{"compound": "L12 PtCu3", "method": "r2SCAN+SOC", "electronic DOS in a window of about ±0.4 eV centered on the Fermi energy [states/eV per atom]": 0.476}
{"compound": "Ba2Nb5O9", "space_group": "No. 123", "system": "Hf substituting for Ba, 1 of 4 replaced", "method": "optB88-vdW", "electronic DOS in a window of about ±0.4 eV centered on the Fermi energy [states/eV per atom]": 0.288}
{"compound": "Al6PAs5", "space_group": "C2", "system": "(100) surface, 6.0 Å film", "method": "PBEsol", "ionization potential (IP) [eV]": 5.47}
{"compound": "Cd2HgS2Se(100) surface", "space_group": "No. 36", "system": "18.9 Å thick layer", "method": "HSE06", "calculated lowest direct band-gap energy E_dir [eV]": 1.725}
{"compound": "wurtzite BeO", "space_group": "P63mc", "method": "TASK", "strong-absorption onset (α = 10 μm⁻¹) [eV]": 10.13, "R(589 nm) [%]": 5.333, "refractive index n (λ = 589 nm)": 1.601, "Im(ñ) at 589 nm": 0.000, "refractive index n (λ = 193 nm)": 1.682, "Im(ñ) at 193 nm": 0.000, "experiment": "refractive index 1.719 (hexagonal, 293 K)"}
{"compound": "Nb4Fe2NiPtSn4", "space_group": "No. 82", "method": "PBEsol", "electron effective mass [m₀]": 0.81}
{"compound": "TaW2MoSe8", "space_group": "Cm", "method": "r2SCAN+D3(BJ)", "enthalpy of formation [eV atom⁻¹]": -0.72}
{"compound": "Zr4PtGa(101) surface", "space_group": "No. 124", "system": "4.2 Å thick layer", "method": "PBEsol", "electron work function [eV]": 3.82}
{"compound": "HfGe2", "space_group": "P6222", "system": "(0001) surface, 16.3 Å film", "method": "PBEsol", "surface energy γ [J/m2]": 1.76}
{"compound": "ordered CdSe0.4Te0.6(100) surface", "space_group": "No. 44", "system": "9.0 Å thick layer", "method": "PBEsol+D3(BJ)", "ionization potential (IP) [eV]": 5.50}
{"compound": "Cu3Co", "space_group": "No. 166", "method": "r2SCAN", "magnetic moment per atom [μB/atom]": 0.42}
{"compound": "K2Na2ThO4(001) surface", "space_group": "No. 12", "system": "21.3 Å thick layer", "method": "r2SCAN+D3(BJ)-ATM", "surface energy γ [J/m2]": 0.44}
{"compound": "Sc2Co3Pt", "space_group": "No. 166", "method": "HSE06", "remark": "doubtful", "enthalpy of formation [eV atom⁻¹]": -0.68}
{"compound": "HfMoN", "space_group": "No. 129", "method": "r2SCAN", "unit-cell edge length a [Å]": 3.178, "c lattice constant [Å]": 7.808, "density [g/cm^3]": 12.15, "mean nearest-neighbour (NN) spacing [Å]": 2.233, "mean bond length at the Hf site for 5-fold coordination [Å]": 2.257}
{"compound": "Ag2N2C2SO", "space_group": "Pm", "method": "r2SCAN+D3(BJ)", "remark": "doubtful: two programs disagree under rev-vdW-DF2", "lattice parameter b [Å]": 6.358}
{"compound": "TiV2Cr", "space_group": "P4/mmm", "method": "r2SCAN", "average volume per atom [Å³ per atom]": 13.7}